Computed values

crystal, symmetry, system, theory, remark, result
SrSn2Te3, P-3m1, "(11-20) surface, 9.0 Å film", r2SCAN, -, CBM depth below vacuum 3.01 eV
tetragonal titanium tantalum germanide Ti2TaGe2, P4/mbm, -, r2SCAN, -, cell parameter a 6.799 Å; lattice parameter c 3.464 Å; ρ_calc 8.752 g/cc; average nearest-neighbor distance 2.572 Å; smallest interatomic separation 2.524 Å
tetragonal Ir-In-Ga compound Ir2InGa, P4/mmm, -, r2SCAN+SOC, -, formation energy from the elements -0.27 eV atom⁻¹
Sn3S4Se2, -, "neutral V_{Se} defect in a sheet, 27 atoms/cell", PBEsol, -, ionization potential 5.75 eV
monoclinic calcium manganese bismuth oxide Ca2MnBiO6, C2/m, -, MACE-MPA-0 (machine-learned potential), not the ground state, lowest zone-center optical phonon frequency (negative if imaginary) -59.86 1/cm
orthorhombic Mn-Fe-Al compound MnFe6Al5, Cmmm, "(0 1 0) surface, thickness t = 6.0 Å", PBEsol, -, work function Φ 4.80 eV
tetragonal Mn-Co-Sn compound MnCo2Sn, P4/mmm, "neutral V_{Mn} defect, 32 atoms/cell", r2SCAN, doubtful, cell spin magnetic moment 40.85 μB
TiPdGe, P31m, "Ru substituting for Pd, 1 in 9", r2SCAN, "doubtful: the average over energy may be far from the value at the Fermi level itself, and can even change the other way", "near-Fermi-level density of states (DOS, window half-width ≈ 0.4 eV) 0.597 states/eV per atom"
tetragonal gold silver gallium antimonide Au7AgGa2Sb2, I4/mmm, -, r2SCAN+SOC, -, "near-Fermi-level density of states (DOS, window half-width ≈ 0.4 eV) 0.372 states/eV per atom"
monoclinic Ge6TeSe5, Cm, -, r2SCAN, -, cell parameter a 7.590 Å; lattice parameter b 11.88 Å; lattice parameter c 6.865 Å
RuIrCu2Al8, P422, "Co substituting for Cu (next to 8 Al and 2 Ru), 1 in 8", MS1, -, "near-Fermi-level density of states (DOS, window half-width ≈ 0.4 eV) 0.424 states/eV per atom"
BeCdSe2, P-4m2, "neutral Cd vacancy, 32-atom cell, from the pure elements", TPSS, doubtful: it includes the strain energy of another functional's geometry, formation energy 2.34 eV
Au2ZnGa2, P-3m1, "(0001) surface, 15.8 Å film", LDA, -, "near-Fermi-level density of states (DOS, window half-width ≈ 0.2 eV) 0.323 states/eV per atom"
In4GaP2As3, C2, "(100) surface, 4.7 Å film", PET-MAD-S 1.6 (machine-learned potential), -, surface energy γ 0.99 J/m2
HfTa2Ge2, P4/mbm, "(100) surface, 10.4 Å film", PBEsol, -, "near-Fermi-level density of states (DOS, window half-width ≈ 0.2 eV) 0.707 states/eV per atom"
FeNi2, P-62m, "(10-10) surface, 11.7 Å film", r2SCAN, -, "near-Fermi-level density of states (DOS, window half-width ≈ 0.2 eV) 0.907 states/eV per atom; degree of spin polarisation around E_F -68.98 %; largest on-site spin moment 3.082 μB"